DFT (PBE) run on TiTaSi2 in Immm, (100) surface, 7.1 Å film finished: DOS within ~0.2 eV of EF = 0.650 states/eV per atom